Simulation summary

[r2SCAN meta-GGA] diamond cubic elemental silicon in #227, nearest-neighbor Nᵢ–Bi_Si pair, charge +1, Cs symmetry, local vibrational mode: the 2nd highest of 3: harmonic wavenumber = 771 cm-1, harmonic wavenumber (64-site cell, one k-point) = 775 cm-1, harmonic wavenumber (¹⁵N in place of ¹⁴N at the defect's N) = 753 cm-1
[optB88-vdW on rev-vdW-DF2 geometries] bare Cu(111), ordered monolayer of the alkyne C6H10 (R-C≡CH → RCC* + ½ H2, R = butyl), 3.64 molecules per nm², 1 per cell (remark: this kind of calculation missed its lab check; such changes were mostly too negative; noisy by about 0.05 eV): change in work function on coating = -1.72 eV
[r2SCAN meta-GGA] amorphous In-Ga-Zn oxide (In:Ga:Zn = 2:1:2), O atom (bonded to 2 In and 2 Zn at 1.91 to 2.22 Å), defect-free, quenched sample 3 (remark: such values missed their lab check; a learned potential made the glass): quadrupole coupling C_Q of ¹⁷O = 2.37 MHz, field-gradient asymmetry η = 0.52
[ωB97X-D3(BJ)] gaseous TeCl(NHMe)⁻, doublet, anion of: chloro(methylamido)tellurium: Hirshfeld charge on the Te atom = -0.11 e, Hirshfeld charge on the Cl atom = -0.64 e, Hirshfeld charge on the methylamido ligand = -0.25 e, Hirshfeld spin population on the Te atom = 0.73, Hirshfeld spin population on the Cl atom = 0.07, Hirshfeld spin population on the methylamido ligand = 0.20
[ωB97M-V/C-PCM//B3LYP-D4] aqueous-phase NH₃ attack on a GeH(GeH₃)₂–H cluster representing germanium with cleavage of the Ge–H bond, 3 extra explicit H2O, [etchant] = 1 M, direct route, no adduct (remark: this method missed its lab check; ωB97M-V's barriers for Ge and SiGe are far above those from measured etch rates): Gibbs energy barrier at 25 °C (largest rise from the reactants or any minimum reached first) = 192.3 kJ/mol, log10 of the Eyring rate per bond in s⁻¹ (25 °C, 1 mol/L of etchant) = -20.9
[harmonic transition-state theory on RPBE//rev-vdW-DF2] loss of one H atom from adsorbed HCOOH to the Mo(110) surface, leaving COOH* and H*, at a fluorine precoverage of 7.1 atoms per nm², simulation cell of 1.12 nm² in the surface plane (remark: the layer rearranges into a higher form than its reference, and a lower one may exist; the barrier may be too high, as the path starts above the reactants' lowest state): log10 of the forward rate constant in s⁻¹ (200 °C) = 10.2, log10 of the forward rate constant in s⁻¹ (300 °C) = 10.7, log10 of the forward rate constant in s⁻¹ (400 °C) = 11.2
[RPBE//rev-vdW-DF2] reaction WBr₅* + Si* → WBr₄* + SiBr* on Si-terminated tetragonal WSi₂(112) (remark: further bonds break past the saddle): activation barrier from the separately adsorbed reactants = 0.84 eV
[DFT-LDA] SrTiO₃ (perovskite, 8 f.u. cell, 4 Ba in place of Sr), one quasi-random cell, (111) film at +2% biaxial strain, space group Cc, pseudocubic axes a ≤ b ≤ c (remark: not checked against measurements; for one orientation of the dopants; the cell is polar, so this may be a frozen ferroelectric's response; omits the quantum motion that keeps real SrTiO3 non-polar; includes local shifts around the defects): ionic polarization from formal charges = 22.2 μC/cm²
[r²SCAN+rVV10] wurtzite AlN with 12.5% Mg and 12.5% Ge on the cation sublattice, fully relaxed, single Al₃₆Mg₆Ge₆N₄₈ SQS: volume per cation site = 21.42 Å³, c/a ratio = 1.602, mean internal parameter u = 0.3815
[PBEsol ΔSCF on r²SCAN+rVV10 geometries] NH₂- and NH-covered beta-phase Si₃N₄(0001) (6.0 and 6.0 per nm², respectively), F atom (bonded to Si of the surface; accepting an H bond from N) of reacted MoF6 (split into F5H2MoN (with NH2 from the slab, with no bond to the surface) and F (on Si)), adsorbed at a surface density of 0.67 × 10¹⁴ per cm² (remark: not checked against measurements; other products may be lower): core-level F 1s binding-energy shift (relative to F bonded to Mo in gaseous MoF6) = -3.44 eV
[r²SCAN+rVV10] initially bare monoclinic HfO2(-111), after adsorbing 1.5 HBr per nm², 1.31 nm² cell: mean Bader charge before the modification (surface O bonded to 1 H of the added atoms) = -1.25 e, mean Bader charge after the modification (surface O bonded to 1 H of the added atoms) = -1.29 e, mean length of the intact back bonds to Hf before the modification (surface O bonded to 1 H of the added atoms) = 1.968 Å, mean length of the intact back bonds to Hf after the modification (surface O bonded to 1 H of the added atoms) = 2.162 Å
[CCSD(T)//PBE0-D3(BJ)] gas-phase reaction GeCl4 + H2O → GeCl3(OH) + HCl (remark: not checked against measurements; the barrier from the reactants' complex may be much higher): activation enthalpy at 298 K (one step, from separated reactants) = 100.8 kJ/mol
[PBEsol ΔSCF on r²SCAN+rVV10 geometries] bare RuAl(110), C atom (in CH3; bonded to 3 H, and to Al and 2 Ru of the surface; one of 2 alike) of reacted InMe3 (split into CH3In (on Al and Ru) and 2 × CH3 (on Al and Ru)), coverage 1.00 per nm² (remark: not checked against measurements; other products may be lower): core-level C 1s binding-energy shift (relative to C bonded to 3 H and In in gaseous InMe3, after adding the adsorbate-free surface's work function) = -0.35 eV
[RPBE//rev-vdW-DF2] reaction between adsorbed TiBr₄ and adsorbed H giving adsorbed TiBr₃ and adsorbed HBr on Si-terminated C49-TiSi₂(021) (indexed with a < c < b) (remark: probably too high; only an estimate, as no saddle converged): activation barrier from the separately adsorbed reactants = 0.93 eV
[r²SCAN with semicore states] amorphous form of Ga₂O₃, Ga atom (bonded to 5 O at 1.87 to 1.99 Å), pristine structure from quench run 2 (remark: such values missed their lab check; a learned potential made the glass): quadrupole coupling C_Q of ⁷¹Ga = -8.7 MHz
[CCSD(T)//ωB97X-D3(BJ)] the gas-phase dissociative electron attachment e⁻ + GaF2Br → GaF2 + Br⁻ (remark: not checked against measurements): thermochemical threshold energy at 0 K = 0.34 eV